Relaxed structures from a DFT study of one impact of a neutral 35 eV Ar atom on a rearranged form of amorphous SiO2 with F; incident along the normal, aimed at a point 0.1 Å from the highest Si atom, on a line that passes 0.89 Å from F 0.8 Å above the top and 0.10 Å from Si 0.4 Å below the top

They can include metastable forms, forms that only their symmetry keeps from distorting, and reference structures, such as a clean host or a free molecule. Many lattices were held, and may come from another functional. Learned potentials proposed many of the starting structures, and made any amorphous part.

A slab after an impact (12 F, 12 H, 108 O and 58 Si atoms), relaxed in r2SCAN with the first 38 atoms held:
190
Lattice="11.8639 12.0409 0 -12.2324 12.0409 0 0 0 24.7" pbc="T T F"
H -5.553 8.504 2
H 6.495 8.504 2
H 1.397 2.37 2.221
H -0.609 11.547 2.235
H 1.212 14.411 2.221
H -6.341 16.294 2.189
H 5.707 16.294 2.189
H -0.793 23.588 2.235
O 0.269 11.59 2.618
O 0.085 23.631 2.618
O 0.771 2.226 2.933
O 0.587 14.267 2.933
O -4.071 15.686 3.092
O 7.977 15.686 3.092
H -1.415 4.226 3.212
H -1.599 16.267 3.212
Si -5.477 8.685 3.449
Si 6.571 8.685 3.449
Si -5.627 15.999 3.436
Si 6.421 15.999 3.436
O -4.856 10.182 3.744
O 7.192 10.182 3.744
Si -11.461 12.805 3.654
Si 0.587 12.805 3.654
H 2.94 4.14 3.884
H 2.756 16.181 3.884
Si -2.604 3.98 4.027
Si -2.789 16.021 4.027
O -4.499 7.546 4.092
O -6.972 8.57 4.086
O 5.076 8.57 4.086
O -6.291 14.709 4.147
O 5.757 14.709 4.147
O -4.683 19.587 4.092
O -9.996 12.446 4.21
O 2.052 12.446 4.21
O -5.744 17.223 4.481
O 6.304 17.223 4.481
O -3.185 12.176 4.557
O 8.862 12.193 4.566
O -0.397 0.81 4.765
O -2.952 5.395 4.785
O -0.581 12.86 4.77
O -3.131 17.438 4.781
O -2.296 2.678 4.921
O -2.521 14.707 4.93
Si -4.369 6.18 4.957
Si -4.132 10.923 5.009
Si 7.9 10.949 5.008
Si -4.55 18.215 4.97
O -8.269 10.699 5.125
O 3.94 10.774 5.079
Si -2.092 13.183 5.239
Si 9.974 13.189 5.239
Si 2.849 4.308 5.309
Si 2.56 16.286 5.309
Si -7.791 9.184 5.377
Si 4.295 9.23 5.369
Si 3.086 12.108 5.423
O 2.739 5.908 5.477
Si -9.016 12.1 5.468
O -7.864 13.224 5.612
Si -7.004 14.583 5.62
Si 5.016 14.654 5.606
O 2.266 17.82 5.639
O 2.886 8.476 5.675
O 4.185 13.269 5.67
O 2.741 20.344 5.686
O -3.129 9.879 5.791
O 8.849 9.94 5.866
O -8.009 15.809 5.947
O 3.99 15.853 5.914
O 6.731 11.495 6.029
O 1.388 15.379 5.994
O 1.581 3.608 6.057
O -5.265 11.404 6.076
O -4.568 6.433 6.525
Si 2.676 7.11 6.517
O -4.729 18.467 6.545
Si 2.571 19.04 6.631
O -6.829 9.029 6.696
O 5.203 9.027 6.737
O -5.846 14.772 6.72
O 2.241 11.898 6.805
O -9.911 12.029 6.818
O 6.087 14.876 6.794
O -2.056 13.083 6.87
O 10.013 13.134 6.871
O 1.214 7.095 7.246
O -0.894 15.43 7.321
O -3.24 3.298 7.435
O -0.601 3.413 7.435
Si -2.901 9.681 7.382
O 3.971 18.818 7.444
Si 9.03 9.768 7.474
Si 0.709 15.364 7.474
Si 1.02 3.421 7.567
O 3.873 6.971 7.63
O -3.486 15.252 7.62
Si -5.208 11.504 7.718
Si 6.793 11.645 7.653
O 1.325 19.15 7.665
Si -1.866 2.472 7.755
O -2.966 8.116 7.774
O -1.409 10.173 7.846
Si -2.097 14.454 7.786
O -3.291 20.251 7.819
Si -4.172 7.042 7.949
Si 7.225 14.669 7.892
Si -7.002 8.04 7.993
O 7.447 13.066 8.046
Si -4.905 14.522 7.986
Si -4.347 19.051 7.993
O -1.789 22.368 7.976
Si 5.017 8.059 8.052
O -4.572 12.941 8.091
O -4.047 10.453 8.207
O 7.768 10.49 8.224
Si 1.796 12.507 8.236
O 1.081 13.939 8.157
O 1.586 2.096 8.261
Si -10.285 12.535 8.326
O 5.344 11.583 8.378
O 1.188 16.61 8.396
O 1.41 4.754 8.463
Si 0.779 6.237 8.548
O -6.582 11.241 8.476
O 6.431 7.473 8.577
O -5.529 7.646 8.561
F -7.387 13.496 8.585
O -0.826 6.187 8.752
O -11.65 11.783 8.803
Si 0.808 18.141 8.832
O 0.711 11.452 8.896
O -3.509 5.961 8.966
O -3.528 18.091 9.008
O -0.804 18.301 8.973
O -7.837 8.659 9.2
Si -0.714 10.772 9.157
O 3.087 12.685 9.195
O -1.867 2.149 9.329
O 4.386 8.857 9.315
O -1.88 14.048 9.339
Si -1.022 22.936 9.291
O -9.16 12.193 9.395
O 6.878 15.204 9.384
O -5.283 15.008 9.484
Si -7.485 12.132 9.61
Si -2.104 6.036 9.728
Si 4.548 12.179 9.671
O 1.366 7.124 9.811
Si -2.159 18.287 9.865
O -0.328 9.342 10.138
O -1.746 11.558 10.09
O 10.142 11.73 10.2
O 1.578 18.49 10.212
O -0.535 21.679 10.197
O 5.383 13.33 10.412
Si -2.313 13.05 10.522
F -1.934 4.74 10.603
Si 9.628 13.214 10.553
O -2.152 7.338 10.742
Si 1.087 8.397 10.718
Si -7.865 9.271 10.707
Si 3.96 9.47 10.724
O -7.684 10.835 10.715
O -6.507 12.932 10.725
Si 6.721 14.205 10.658
O 4.312 11.024 10.786
Si -5.303 13.972 10.758
F -2.112 17.026 10.813
O -2.183 19.641 10.761
O 2.33 9.333 10.948
O -3.875 13.14 10.853
O 8.032 13.272 10.869
O 2.603 20.75 11.336
Si -1.274 8.496 11.364
Si -1.077 20.679 11.351
Si 1.683 19.45 11.526
F -6.706 8.589 11.557
F -1.46 1.713 11.814
F -1.476 13.368 11.818
F 4.618 8.719 11.934
O 0.148 8.023 12.008
F -5.385 14.895 12.039
F 6.506 15.07 11.952
O 0.179 19.878 11.959
F -2.141 9.482 12.187
F -1.771 21.497 12.509
F 2.288 18.598 12.707
